bare (111)-oriented iridium surface, surface Ir atom (bonded to 9 Ir, and to Cl of the adsorbate; level with the adsorbate-free surface's top heavy atom; one of 5 alike) beside the adsorbed product of the step MoCl5 → MoCl4* + Cl*, areal coverage of 0.98 per square nanometer by RPBE ΔSCF on r2SCAN+rVV10 geometries (remark: its lab check passed, but had no case like this; the product may have lower forms) -> Ir 4f7/2 binding energy (referenced to the Fermi level, calibrated to one measured line) 60.47 eV, Ir 4f7/2 relative binding energy (substrate line set to zero) -0.34 eV
Ti3AlC(001)/monoclinic HfO2(001)/Ti3AlC(001), O atom (bonded to 1 Al at 1.90 Å and 2 Hf at 2.00 to 2.12 Å; 2.7 Å from the defect's centre; 1.9 Å into the monoclinic HfO2(001) from the electrode's outer plane) at a Ti vacancy (in the electrode's outer plane) in a stack by LAK ΔSCF on r2SCAN geometries (remark: atoms' shifts narrowly missed their lab check; one small model of the interface; atoms move off their sites; the stack's own moments are left out; the shift's zero is unsure by a few tenths of an eV) -> O 1s core-level shift relative to the mean binding energy 3 to 5.5 Å from the metal in defect-free monoclinic HfO2(001) -0.48 eV
reaction Ru(C2H5)Cp(CO)2* → Ru(C2H5)(CO)2* + (Cp)* on Ru(0001) precovered with 3.8 NH per nm², surface cell area 1.59 nm² by harmonic transition-state theory on RPBE//rev-vdW-DF2 (remark: DFT didn't follow the whole path; may be too fast, as any rise to the separated fragments isn't counted) -> log10 of the reactive sticking coefficient at 300 °C, neglecting site blocking by the layer -14.6
transition state of the gas-phase ligand metathesis of SiH(CH2CH3)2(CH3) with Zn(C2H5)2 yielding SiH(CH2CH3)3 and Zn(C2H5)(CH3), on the singlet potential energy surface by ωB97X-D3(BJ) -> distance between the Si and C atoms of the bond being broken 2.15 angstrom, Si–C Mayer BO (bond being broken) 0.64, distance between the Zn and C atoms of the bond being broken 2.13 angstrom, Zn–C Mayer BO (bond being broken) 0.51, bond-forming Si···C distance 2.20 angstrom, MBO(Si···C) for the bond being formed 0.58
hydrogen interstitial in a-SnO2, Δμ = 0 relative to ½H2, EF = CBM, sample 3 with 156 atoms by HSE06 (relaxed in HSE06) (remark: a learned potential made the glass; not checked against measurements) -> lowest defect formation energy over all sites, charge state +1 -1.79 eV, ΔEf(q = -1) at the lowest-energy site, with q = -1 limited to the hydride 0.87 eV
the reaction RhCl(CO)* → RhCl* + CO* on Rh(211) precovered with 5.6 CO per nm², 1.07 nm² cell by harmonic transition-state theory on RPBE//rev-vdW-DF2 (remark: the saddle has no imaginary mode on a rigid slab; the saddle is mainly another motion than the bond's breaking) -> lg(k_rev/s⁻¹) at 300 °C, site-normalised, unit coverages 10.7
the aqueous cleavage of the Si-O bond of Si(OH)2F-OSi(OH)3 (a cluster model of SiO2) by water, 1 further explicit water, in pure water, associative path by r2SCAN-D4/SMD//B3LYP-D4 (remark: this method missed its lab check; the change with temperature is unreliable) -> common logarithm of the transition-state theory (TST) rate per bond per second in pure water at 80 °C 1.6, common logarithm of the transition-state theory (TST) rate per bond per second in pure water at 160 °C 1.9
(001)-oriented polar orthorhombic Hf0.5Zr0.5O2 (space group Pca2_1) between short-circuited titanium-terminated TiN(111) electrodes, 8 cation planes thick, ordered alloy, rock-salt TiN strained to fit the film, abrupt single-domain model, polarization counted from cubic fluorite, with Ru in place of the metal of the electrode's first plane at its top interface, polarized toward the top interface, planes counted from the interface that the polarization points away from by r2SCAN+rVV10 (remark: not checked against measurements) -> polar cation–anion off-centring along the film normal in cation layer 2 0.34 angstrom, polar cation–anion off-centring along the film normal in cation layer 3 0.35 angstrom, polar cation–anion off-centring along the film normal in cation layer 4 0.35 angstrom, polar cation–anion off-centring along the film normal in cation layer 5 0.36 angstrom, polar cation–anion off-centring along the film normal in cation layer 6 0.37 angstrom, polar cation–anion off-centring along the film normal in cation layer 7 0.38 angstrom
ZnO:As (P6_3mc, N_As = 5.9×10²⁰ cm⁻³, substitutional on 1.39% of the Zn sublattice), supercell with periodic neutral dopants, lattice constants from r2SCAN for the undoped host, m site, no spin-orbit by LAK on r2SCAN geometries (remark: not checked against measurements; another form is close in energy, and other methods may prefer it; one dopant per cell can't show mixed charge states) -> number of conduction-band electrons per donor 1
a parallel bilayer of Bi2Se3 in AbCaB CaBcA stacking, sites lettered from the bottom, anions in capitals by DFT (LDA) (remark: not checked against measurements) -> vertical distance between the nearest atomic planes of adjacent layers 2.397 angstrom, interlayer shear mode (SM) frequency for rigid layers 18.2 cm⁻¹, rigid-layer LBM frequency 23.7 cm⁻¹
low quartz (SiO2), hafnium on the silicon site paired with hafnium on the silicon site, charge -1, spin 1/2, about C1 symmetry, nucleus: Si with 4 O at 1.58 to 1.63 Å, 5.15 Å from the atom with the most spin by DD-PBE0 on HSE06 geometries -> spin density integrated over the atom's Voronoi cell 0.004 electrons
Mo(110), with half a layer of O in threefold hollows (2×1), reacted WCl5 (split into Cl4W (on Mo and O) and Cl (on Mo)), coverage 0.89 per nm² by r2SCAN on r2SCAN+rVV10 geometries (remark: other products may be lower) -> work function Φ of the adsorbate/substrate system 5.46 eV
second transition state in the aqueous cleavage of the Si-N bond of Si(NHSiH3)F2-NHSiH3 (a cluster model of silicon nitride) by F⁻ with NH4⁺, 3 further explicit waters, etchant at 1 mol/L, its parts already together, associative path; at this point: H transfer by B3LYP-D4/C-PCM -> Si–N distance to the leaving group 1.808 angstrom, abs(ν_imag) 852 cm⁻¹
ligand substitution in aqueous medium ([RuO(OH)4] + C2H2O4 ⇄ [RuO2(C2O4)(H2O)] + 2 H2O), ligand, in any protonation state: oxalate by ωB97M-V/SMD//B3LYP-D4 with 12 explicit outer waters (remark: not checked against measurements, and ωB97M-V/SMD's mean absolute error on binding constants is 2.5 log units; a structure keeps a stray imaginary mode) -> base-10 logarithm of the equilibrium constant at 25 °C 1.7, ΔrG° at 25 °C -9.9 kJ mol⁻¹
β-Si3N4 (space group P63/m, hexagonal), titanium on the silicon site paired with a silicon antisite on the nitrogen site, defect charge 0, S = 1/2, N position (3 × Si, d_avg = 1.73 Å), ~Cs point symmetry by PBEsol on HSE06 geometries -> N↑ − N↓ summed over all N atoms 0.11 electrons, N↑ − N↓ summed over all Si atoms 0.11 electrons, N↑ − N↓ summed over all Ti atoms 0.78 electrons
monoclinic ZrO2 (space group P21/c), C on O's site next to Hf on Zr's site, charge -1, spin 1/2, on the O site with 4 Zr at a mean 2.21 Å, about C1 symmetry, nucleus: O with 4 Zr at 2.13 to 2.32 Å, 2.7 Å from the atom with the most spin by DFT-HSE06 (remark: this charge is never the stable one) -> net p-electron spin within the atom's projector augmented-wave sphere 0.025 electrons
loss of one F atom from adsorbed SiF4 to the Pt(111) surface, leaving SiF3* and F* by rev-vdW-DF2 -> TS F···Si distance (bond cleavage) 2.20 angstrom, modulus of the imaginary harmonic frequency of the transition structure on a rigid slab 140 cm⁻¹, q_Bader(ads) at the TS -0.11 e, E_ZPE(TS) − E_ZPE(IS) -0.04 eV
bare (110) surface of RuO2, ordered monolayer of the alcohol C12H26O (R-OH → RO* + H*, R = dodecyl, H* on a surface anion), 5.1 molecules per square nanometre, with 2 in the computational cell by optB88-vdW on rev-vdW-DF2 geometries (remark: this kind of calculation missed its lab check; r2SCAN+rVV10's magnetism here may be an artefact; such changes were mostly too negative; noisy by about 0.05 eV; protons moved, so the layer isn't quite the equation's product; without spin, though the layer may be magnetic) -> work function change upon coating -1.42 eV
HfZrO4 (space group Pc, monoclinic), rhodium on the hafnium site, polar orthorhombic phase, Hf and Zr in alternate (001) planes, charge -2, spin 1/2, about C1 symmetry, nucleus: O with 1 Hf at 2.03 Å and 2 Zr at 2.03 to 2.12 Å, 2.83 Å from the atom with the most spin by DFT-HSE06 -> ¹⁷O hyperfine coupling (Axx + Ayy + Azz)/3 -10.7 MHz, axial component of the ¹⁷O hyperfine tensor, (A∥ − A_iso)/2 -1.63 MHz, electric quadrupole interaction constant eQV_zz/h of O-17 0.85 MHz, ηQ 0.69, spin density integrated over the atom's Voronoi cell 0.014 electrons, PAW-sphere s spin population of the atom 0.001 electrons
SiOₓ glass (x = 1.5, simulated as Si44O66), reaction Si-O + NH3 → Si-NH2 + H-O of one molecule with one Si-O bond, pristine site before the molecule arrives: 1.63 Å Si–O bond selected for low product energy, Si coordinated by 4 O, leaving O by 2 Si, angle to the bond 153° by r2SCAN+rVV10 (remark: the glass is a bond-switching model) -> partial charge of the attacked silicon from Bader analysis 3.27 e, Bader charge of the leaving oxygen -1.64 e
NiAl (space group Pm-3m, cubic), random substitution of aluminum by gallium, Al-site fraction 50%, overall site fraction 25.0/100 by LDA on PBEsol geometries -> electronic density of states at the Fermi energy, N(EF) 0.38 states/(eV atom)
Pt2Si (space group I4/mmm), free-standing 0.66 nm thick (101) film, 6 atomic layers, both faces Pt-terminated and cut 0.82 Å above the next Si layer, 300 K, current along [1-1-1] by DFT-r2SCAN (remark: not checked against measurements) -> ballistic electrical conductance per unit transverse length 4.18 G₀/nm, ballistic conductance per unit area 0.492 ×10¹⁵ S/m², (G_bal/A)/(G_bal/A)_bulk 0.612, conductivity ratio σ/σ_bulk assuming equal, constant relaxation times 0.544
Si2CN4 (space group Aea2), interstitial Ta by DFT-r2SCAN -> d_min(Ta–N), q = +4 2.09 angstrom, d_min(Ta–N), q = +3 1.96 angstrom, d_min(Ta–N), q = +2 2.04 angstrom, d_min(Ta–N), q = +1 2.05 angstrom, d_min(Ta–N), q = 0 2.09 angstrom, d_min(Ta–C), q = -1 2.10 angstrom
gaseous Ta(SiCl3)Cl4, name: tetrachloro(trichlorosilyl)tantalum by binary-encounter-Bethe (BEB) theory on G0W0 levels//ωB97X-D3(BJ) (remark: not checked against measurements) -> peak electron-impact TICS 30.8 Å², electron ionization (EI) cross-section peak energy 68 eV
N replacing O near the interface of SiO2 on the polar GaN surfaces, interface 2, GaN (000-1) (N face)/amorphous SiO2, d = 1.2 Å into the SiO2, site bonded to 2 Si atoms by DFT-r2SCAN (remark: one site in one model; a metastable level in HSE06; includes a wider rearrangement of the stack; not converged with the cell's size; the same calculation in HSE06 missed its lab check) -> (+1/0) charge transition level above the VBM of GaN 1.77 eV
bare Ni(111), reaction H2O → OH* + H* (dissociative adsorption), 0.83 nm² cell by rev-vdW-DF2//r2SCAN+rVV10 (remark: not checked against measurements) -> reactant adsorption energy (negative if bound) -0.43 eV, ΔE_rxn from the separated reactants to the product -0.76 eV
SiHI2 on Si-terminated Mo3Si(110) with 8.9 preadsorbed Si atoms per nm², surface cell area 1.35 nm² by rev-vdW-DF2 (remark: an adsorbed state may be short-lived) -> closest Si(ads)–Mo(surf) contact 2.50 angstrom, shortest Si(adsorbate)–Si(surface) bond length 2.73 angstrom, closest H(ads)–Mo(surf) contact 1.84 angstrom, longest I–Si bond in the adsorbed species 2.57 angstrom, intramolecular Si–H bond length of the adsorbed species 1.70 angstrom
MgZnSe2 (space group P-4m2, tetragonal), molybdenum in an interstitial position, atomically ordered alloy by DFT-HSE06 (remark: a lower state may be missing; this method missed its lab check) -> max. stable charge state q 3 e
amorphous In-Ga-Zn oxide (In:Ga:Zn = 2:3:1), O atom (neighbours Ga at 1.94 Å (which has 5 O), In at 2.14 Å (6 O), Zn at 2.14 Å (4 O), In at 2.17 Å (6 O); 4.0 Å from the defect) at an O vacancy holding one H (charge +1; as H on metal; the missing O was bonded to 2 Ga and 1 Zn; nearest metals Ga at 1.7 Å, Ga at 1.7 Å, Zn at 2.6 Å, Ga at 3.5 Å and Zn at 3.5 Å) by DFT-r2SCAN (remark: not checked against measurements; a learned potential made the glass; includes a lasting rearrangement of the glass; without the cell's charged background, about 0.2 eV higher per unit of positive charge; with the core hole its sign may differ) -> initial-state O 1s binding energy relative to the average for oxygen in the defect-free film 0.10 eV, initial-state oxygen 1s core-electron binding energy minus that of the same atom without the defect 0.56 eV
AlN, nitrogen self-interstitial paired with silicon on the aluminum site, charge -1, spin 1/2, about C1 symmetry, nucleus: N with 1 N at 1.47 Å, 1 Si at 1.71 Å and 3 Al at 2.00 to 2.22 Å, part of the defect, 1.71 Å from the atom with the most spin by PBEsol on HSE06 geometries (remark: this charge is never the stable one) -> ¹⁴N isotropic hyperfine coupling constant -0.06 MHz, ¹⁴N dipolar HFCC A_dip (A∥ = A_iso + 2A_dip) 0.12 MHz, quadrupolar coupling constant CQ for nitrogen-14 5.18 MHz, spin density integrated over the atom's Voronoi cell -0.001 electrons
N_O defect near the interface between amorphous Al2O3 and the amorphous InGaZnO4 beneath it, 6.6 Å from interface 2 in a-InGaZnO4, coordinated by 2 Ga, 1 In and 1 Zn by HISS (remark: one site in one model; a metastable level in HSE06; includes a wider rearrangement of the stack; the same calculation in HSE06 missed its lab check) -> defect level (0/-1) above EV of a-InGaZnO4 1.31 eV
BN (space group F-43m), interstitial B, charge -1, Cs but nearly C2v symmetry, local vibrational mode: the 2nd highest of 3, mostly of atoms other than the defect's B by PBEsol at r2SCAN's lattice -> harmonic frequency 1508 cm⁻¹